crystal & symmetry & case & functional & result \\
\hline
Ni8InSn2 & Immm & neutral In-on-Sn antisite, 33-atom cell, from the pure elements & DFT (PBEsol) & formation energy 0.5 eV \\
Ag$_2$Al(010) surface & Cm, monoclinic & 7.3 Å slab & HISS & work function 4.3 eV \\